Computed values

| Compound | Symmetry | Method | Incompressibility [GPa] | experimental value |
|---|---|---|---|---|
| Ti2Sn(PO4)3 | #167 | r2SCAN+U | 134 | - |
| LaAu2InAl | #129 | DFT-r2SCAN | 94 | - |
| SmSI | R-3m | r2SCAN+rVV10 | 26 | - |
| NiP | #61 | DFT-r2SCAN | 163 | - |
| NbCuSi | I4/mmm | DFT-r2SCAN | 194 | - |
| ordered Zr0.25Ti0.75Co | #123 | DFT-r2SCAN | 150 | - |
| ordered In1.5Ga0.5O3 | #206 | DFT-r2SCAN | 177 | - |
| ordered Hf0.5Ti1.5N | #38 | DFT-r2SCAN | 210 | - |
| CrTiTe4 | P2/m | r2SCAN+rVV10 | 31 | - |
| ScIrZn2 | #139 | DFT-r2SCAN | 146 | - |
| CaPd6Al4 | #187 | DFT-r2SCAN | 134 | - |
| NaIO3 | Pnma | DFT-r2SCAN | 34 | - |
| TaSe3 | #11 | r2SCAN+rVV10 | 54 | - |
| Y4CI5 | #12 | r2SCAN+rVV10 | 32 | - |
| ScZn2Al2 | #139 | DFT-r2SCAN | 92 | - |
| Y4GeBiTe2 | #10 | r2SCAN+rVV10 | 65 | - |
| Li2HfF6 | P-31m | DFT-r2SCAN | 67 | - |
| LaAg2BiS4 | #10 | DFT-r2SCAN | 63 | - |
| TiCo2Al3 | P4/mmm | DFT-r2SCAN | 148 | - |
| FePd5Cu4 | P4/mmm | DFT-r2SCAN | 175 | - |
| Sc5Ge4 | #12 | DFT-r2SCAN | 90 | - |
| Ba8AgAu3 | #166 | r2SCAN+rVV10 | 12 | - |
| Y3Mg3RhCuAl | #174 | DFT-r2SCAN | 65 | - |
| WCr5 | Cmmm | DFT-r2SCAN | 142 | - |
| Ag9Au2Zn | #123 | DFT-r2SCAN | 111 | - |
| Nb4InAlC2 | #187 | DFT-r2SCAN | 176 | - |
| MnAu6Al | #139 | DFT-r2SCAN | 143 | - |
| C14 ReBe2 | - | DFT-r2SCAN | 255 | - |
| ZrMnGa5 | P4/mmm | DFT-r2SCAN | 96 | - |
| Ca4BiSbS | #107 | r2SCAN+rVV10 | 43 | - |
| LaIr4Sn6 | I-42m | DFT-r2SCAN | 133 | - |
| matlockite-type BaClF | P4/nmm | DFT-r2SCAN | 47 | bulk modulus = 62 GPa |